| Crystal | Case | Functional | Remark | Shortest H-Co distance from the solute [Å] | Shortest H-Si distance from the solute [Å] | Shortest H-Ti distance from the solute [Å] | Bader charge of the H solute [e] | Voronoi volume of the H solute [Å³] |
|---|---|---|---|---|---|---|---|---|
| interstitial H at the coincidence interface of B20 CoSi(001) with TiN(001) | most stable site, solute coverage 1 atom per 0.77 nm², 4:9 coincidence cell, 0° rotation, TiN strained -2.4% and -2.4% | r2SCAN | an idealized interface, with no sites tried inside the TiN; the host has moments that may be an artifact; the interface was relaxed in a higher electronic state | 1.63 | 2.01 | 2.05 | -0.35 | 8.2 |